| formula | symmetry | method | result |
|---|---|---|---|
| TlSrPS4 | Pnma | r2SCAN+rVV10 | rms displacement along one axis at 0 K (Tl) 0.048 Å; rms displacement along one axis at 0 K (Sr) 0.049 Å; rms displacement along one axis at 0 K (P) 0.049 Å; rms displacement along one axis at 0 K (S) 0.060 Å |
| NaLiTe | Pnma, no. 62 | r2SCAN+rVV10 | rms displacement along one axis at 0 K (Na) 0.076 Å; rms displacement along one axis at 0 K (Li) 0.095 Å; rms displacement along one axis at 0 K (Te) 0.043 Å |
| BaGe2F6 | C2/c, no. 15 | r²SCAN | rms displacement along one axis at 0 K (Ba) 0.041 Å; rms displacement along one axis at 0 K (Ge) 0.051 Å; rms displacement along one axis at 0 K (F) 0.075 Å |
| ordered SrSe0.25S0.75 | C2/m, no. 12 | r2SCAN+rVV10 | rms displacement along one axis at 0 K (Sr) 0.042 Å; rms displacement along one axis at 0 K (Se) 0.043 Å; rms displacement along one axis at 0 K (S) 0.054 Å |
| BaCu2O4 | I41/a | r²SCAN | rms displacement along one axis at 0 K (Ba) 0.037 Å; rms displacement along one axis at 0 K (Cu) 0.038 Å; rms displacement along one axis at 0 K (O) 0.058 Å |
| PtIn | C2/m | r²SCAN | rms displacement along one axis at 0 K (Pt) 0.033 Å; rms displacement along one axis at 0 K (In) 0.037 Å |
| Mn2HfWO8 | Cmmm, no. 65 | r2SCAN+U | rms displacement along one axis at 0 K (Mn) 0.038 Å; rms displacement along one axis at 0 K (Hf) 0.031 Å; rms displacement along one axis at 0 K (W) 0.027 Å; rms displacement along one axis at 0 K (O) 0.054 Å |
| TlHoSe2 | R-3m, no. 166 | r2SCAN+rVV10 | rms displacement along one axis at 0 K (Tl) 0.045 Å; rms displacement along one axis at 0 K (Ho) 0.035 Å; rms displacement along one axis at 0 K (Se) 0.043 Å |
| C15 EuPt2 | - | r²SCAN | rms displacement along one axis at 0 K (Eu) 0.036 Å; rms displacement along one axis at 0 K (Pt) 0.031 Å |
| Ag2AlBO4 | I-4, no. 82 | r²SCAN | rms displacement along one axis at 0 K (Ag) 0.045 Å; rms displacement along one axis at 0 K (Al) 0.043 Å; rms displacement along one axis at 0 K (B) 0.052 Å; rms displacement along one axis at 0 K (O) 0.056 Å |
| Bi5Fe2O12 | C2/m, no. 12 | r2SCAN+U | rms displacement along one axis at 0 K (Bi) 0.031 Å; rms displacement along one axis at 0 K (Fe) 0.040 Å; rms displacement along one axis at 0 K (O) 0.061 Å |
| K2PbO3 | P6_3/mcm, no. 193 | r²SCAN | rms displacement along one axis at 0 K (K) 0.056 Å; rms displacement along one axis at 0 K (Pb) 0.030 Å; rms displacement along one axis at 0 K (O) 0.060 Å |
| barylite (BaBe2Si2O7) | Pnma, no. 62 | r²SCAN | rms displacement along one axis at 0 K (Ba) 0.039 Å; rms displacement along one axis at 0 K (Be) 0.058 Å; rms displacement along one axis at 0 K (Si) 0.040 Å; rms displacement along one axis at 0 K (O) 0.055 Å |
| Y2SiO4(CO3) | P-1, no. 2 | r²SCAN | rms displacement along one axis at 0 K (Y) 0.035 Å; rms displacement along one axis at 0 K (Si) 0.039 Å; rms displacement along one axis at 0 K (C) 0.049 Å; rms displacement along one axis at 0 K (O) 0.056 Å |
| BaAgScTe3 | Cmcm | r2SCAN+rVV10 | rms displacement along one axis at 0 K (Ag) 0.048 Å; rms displacement along one axis at 0 K (Ba) 0.043 Å; rms displacement along one axis at 0 K (Sc) 0.053 Å; rms displacement along one axis at 0 K (Te) 0.041 Å |
| GeSiSe3 | C2/m, no. 12 | r2SCAN+rVV10 | rms displacement along one axis at 0 K (Ge) 0.051 Å; rms displacement along one axis at 0 K (Si) 0.050 Å; rms displacement along one axis at 0 K (Se) 0.047 Å |
| Gd2Sn2O7 | Fd-3m, no. 227 | r²SCAN | rms displacement along one axis at 0 K (Gd) 0.033 Å; rms displacement along one axis at 0 K (Sn) 0.029 Å; rms displacement along one axis at 0 K (O) 0.055 Å |
| BeZnGe2As4 | I-42m | r²SCAN | rms displacement along one axis at 0 K (Be) 0.067 Å; rms displacement along one axis at 0 K (Zn) 0.045 Å; rms displacement along one axis at 0 K (Ge) 0.040 Å; rms displacement along one axis at 0 K (As) 0.040 Å |
| Fe2Se3S | Pm | r²SCAN | rms displacement along one axis at 0 K (Fe) 0.036 Å; rms displacement along one axis at 0 K (Se) 0.034 Å; rms displacement along one axis at 0 K (S) 0.043 Å |
| TaV2O6 | Amm2 | r2SCAN+U | rms displacement along one axis at 0 K (Ta) 0.028 Å; rms displacement along one axis at 0 K (V) 0.037 Å; rms displacement along one axis at 0 K (O) 0.053 Å |
| BaAl4 | I4/mmm, no. 139 | r²SCAN | rms displacement along one axis at 0 K (Ba) 0.038 Å; rms displacement along one axis at 0 K (Al) 0.058 Å |
| KNaAl2O(AsO4)2 | Pnma | r²SCAN | rms displacement along one axis at 0 K (K) 0.065 Å; rms displacement along one axis at 0 K (Na) 0.077 Å; rms displacement along one axis at 0 K (Al) 0.045 Å; rms displacement along one axis at 0 K (As) 0.035 Å; rms displacement along one axis at 0 K (O) 0.059 Å |
| rock-salt InP | - | r²SCAN | rms displacement along one axis at 0 K (In) 0.041 Å; rms displacement along one axis at 0 K (P) 0.058 Å |
| Cu4CrSe4 | I-42m, no. 121 | r²SCAN | rms displacement along one axis at 0 K (Cu) 0.052 Å; rms displacement along one axis at 0 K (Cr) 0.044 Å; rms displacement along one axis at 0 K (Se) 0.044 Å |
| Cu2ScGaO4 | P-3m1 | r²SCAN | rms displacement along one axis at 0 K (Cu) 0.050 Å; rms displacement along one axis at 0 K (Sc) 0.042 Å; rms displacement along one axis at 0 K (Ga) 0.037 Å; rms displacement along one axis at 0 K (O) 0.052 Å |
| ordered Mg0.125Zn0.875O | P3m1, no. 156 | r²SCAN | rms displacement along one axis at 0 K (Mg) 0.050 Å; rms displacement along one axis at 0 K (Zn) 0.043 Å; rms displacement along one axis at 0 K (O) 0.054 Å |
| monticellite (CaMgSiO4) | - | r²SCAN | rms displacement along one axis at 0 K (Ca) 0.045 Å; rms displacement along one axis at 0 K (Mg) 0.052 Å; rms displacement along one axis at 0 K (Si) 0.041 Å; rms displacement along one axis at 0 K (O) 0.054 Å |
| B1 NbC | - | r²SCAN | rms displacement along one axis at 0 K (Nb) 0.033 Å; rms displacement along one axis at 0 K (C) 0.051 Å |
| La2NSeF | C2/m | r²SCAN | rms displacement along one axis at 0 K (La) 0.035 Å; rms displacement along one axis at 0 K (N) 0.058 Å; rms displacement along one axis at 0 K (Se) 0.047 Å; rms displacement along one axis at 0 K (F) 0.061 Å |
| Ba3MgRu2O9 | P-3m1, no. 164 | r²SCAN | rms displacement along one axis at 0 K (Ba) 0.034 Å; rms displacement along one axis at 0 K (Mg) 0.051 Å; rms displacement along one axis at 0 K (Ru) 0.029 Å; rms displacement along one axis at 0 K (O) 0.057 Å |
| Sc7In3N2 | Cmmm | r²SCAN | rms displacement along one axis at 0 K (Sc) 0.044 Å; rms displacement along one axis at 0 K (In) 0.037 Å; rms displacement along one axis at 0 K (N) 0.054 Å |
| Rb2Pd3S4 | Fddd, no. 70 | r²SCAN | rms displacement along one axis at 0 K (Rb) 0.059 Å; rms displacement along one axis at 0 K (Pd) 0.041 Å; rms displacement along one axis at 0 K (S) 0.054 Å |